Within hybrid DFT (HSE06), substitutional Pt on the In site (Pt$_\text{In}$) in InAl$_{7}$N$_{8}$ in Cm, No. 8 (an ordered alloy) is found to have a minimum Pt–N interatomic distance in charge state +2 of 1.96 angstrom, a platinum displacement from the lattice site in the +2 charge state of 0.14 angstrom, a minimum Pt–N interatomic distance in charge state +1 of 1.99 angstrom, a platinum displacement from the lattice site in the +1 charge state of 0.06 angstrom, a minimum Pt–N interatomic distance in charge state 0 of 2.06 angstrom and a platinum displacement from the lattice site in the 0 charge state of 0.06 angstrom.